Q: What does DD-r²SCAN + one-dimensional multiphonon theory with HSE06 coupling give for vanadium (V, which isn't a vacancy) on Si's site next to interstitial H in 4H-SiC (P63mc) (on the hexagonal site of Si, net spin 2 μB at charge 0 and 1 μB at charge -1, in a metastable form at charge 0) (remark: a lower electronic state was found; one vibration describes it poorly; such values missed their lab check badly, and real capture can be far faster)?
A: The direct multiphonon electron capture cross-section at 300 K, charge state 0 is 4e-14 cm².